Simulation summary

When berthierite (FeSb2S4) is calculated with r2SCAN, the minimum optical phonon frequency at q = 0 is 40 cm⁻¹.
When LuP3O9 in Cc, no. 9 is calculated with r2SCAN+rVV10, the minimum optical phonon frequency at q = 0 is 65 cm⁻¹ and the highest Γ-point phonon frequency including LO–TO splitting is 1335 cm⁻¹.
We ran r2SCAN+rVV10 on ordered Hg0.25Zn0.75Te in I-42m, no. 121 and found that its minimum optical phonon frequency at q = 0 is 37 cm⁻¹ and its highest Γ-point phonon frequency including LO–TO splitting is 203 cm⁻¹.
We ran r2SCAN+U on CuGdO3 in R-3c, no. 167 and found that its minimum optical phonon frequency at q = 0 is 39 cm⁻¹.
When Ca11Fe2N10 in Cm is calculated with r2SCAN, the minimum optical phonon frequency at q = 0 is 49 cm⁻¹.
We ran r2SCAN+rVV10 on ordered Mg0.25Hg0.75Te in P-43m, no. 215 and found that its minimum optical phonon frequency at q = 0 is 11 cm⁻¹, its highest Γ-point phonon frequency including LO–TO splitting is 257 cm⁻¹ and its average frequency ω_avg of the polar lattice vibrations is 44 cm⁻¹.
We ran r2SCAN+rVV10 on In2S3 in I4_1md, no. 109 and found that its minimum optical phonon frequency at q = 0 is 33 cm⁻¹, its highest Γ-point phonon frequency including LO–TO splitting is 365 cm⁻¹ and its average frequency ω_avg of the polar lattice vibrations is 101 cm⁻¹.
We ran r2SCAN+U on Ta2NiMg2O8 in C2/c, no. 15 and found that its minimum optical phonon frequency at q = 0 is 85 cm⁻¹.
We ran r2SCAN+U on Ni9ZnO10 in P-1, no. 2 and found that its minimum optical phonon frequency at q = 0 is 154 cm⁻¹.
When SbO5P in C2/c, no. 15 is calculated with r2SCAN+rVV10, the minimum optical phonon frequency at q = 0 is 63 cm⁻¹ and the highest Γ-point phonon frequency including LO–TO splitting is 1203 cm⁻¹.
We ran r2SCAN+U on Li4Al3Cr3Sb2O16 in Cm and found that its minimum optical phonon frequency at q = 0 is 126 cm⁻¹.
We ran r2SCAN on PdNa2Se2 in Cmc2_1, no. 36 and found that its minimum optical phonon frequency at q = 0 is 26 cm⁻¹ and its highest Γ-point phonon frequency without LO–TO splitting is 237 cm⁻¹.
We ran r2SCAN+rVV10 on defect chalcopyrite In2CdTe4 in I-4, no. 82 and found that its minimum optical phonon frequency at q = 0 is 46 cm⁻¹, its highest Γ-point phonon frequency including LO–TO splitting is 185 cm⁻¹ and its largest eigenvalue of the static dielectric tensor is 11.8.
We ran r2SCAN+rVV10 on Hg2CsBr5 in P2_1/m, no. 11 and found that its minimum optical phonon frequency at q = 0 is 17 cm⁻¹ and its highest Γ-point phonon frequency including LO–TO splitting is 254 cm⁻¹.
When MgCd2Te3 in Cc is calculated with r2SCAN+rVV10, the minimum optical phonon frequency at q = 0 is 29 cm⁻¹, the highest Γ-point phonon frequency including LO–TO splitting is 266 cm⁻¹ and the average frequency ω_avg of the polar lattice vibrations is 136 cm⁻¹.
When stibivanite-2O (VSb2O5) is calculated with r2SCAN+U, the minimum optical phonon frequency at q = 0 is 28 cm⁻¹.
We ran r2SCAN+rVV10 on Nd2PbSi2Se8 in C2/c, no. 15 and found that its minimum optical phonon frequency at q = 0 is 31 cm⁻¹ and its maximum phonon frequency ω_max is 447 cm⁻¹.
When Fe8Co3ZnO16 in P1, no. 1 is calculated with r2SCAN+U, the minimum optical phonon frequency at q = 0 is 121 cm⁻¹.
We ran r2SCAN on double perovskite RuGdSr2O6 and found that its minimum optical phonon frequency at q = 0 is 81 cm⁻¹.
When Cd3O(OH)4 in P-3m1 is calculated with r2SCAN+D4, the minimum optical phonon frequency at q = 0 is 28 cm⁻¹, the highest Γ-point phonon frequency including LO–TO splitting is 3814 cm⁻¹ and the total (electronic + ionic) dielectric constant normal to the layers is 5.36.
We ran r2SCAN+U on V3Mn2O8 in C2/m, no. 12 and found that its minimum optical phonon frequency at q = 0 is 136 cm⁻¹.
When ScSbTe3 in Pnma is calculated with r2SCAN+rVV10, the minimum optical phonon frequency at q = 0 is 22 cm⁻¹, the highest Γ-point phonon frequency including LO–TO splitting is 257 cm⁻¹ and the average frequency ω_avg of the polar lattice vibrations is 43 cm⁻¹.
When K2TeS2 in Cmc21 is calculated with r2SCAN+rVV10, the minimum optical phonon frequency at q = 0 is 70 cm⁻¹, the highest Γ-point phonon frequency including LO–TO splitting is 342 cm⁻¹ and the average frequency ω_avg of the polar lattice vibrations is 127 cm⁻¹.
When Na2Ge(OH)6 in R-3 is calculated with r2SCAN+rVV10, the minimum optical phonon frequency at q = 0 is 119 cm⁻¹, the highest Γ-point phonon frequency including LO–TO splitting is 3689 cm⁻¹ and the total (electronic + ionic) dielectric constant normal to the layers is 6.37.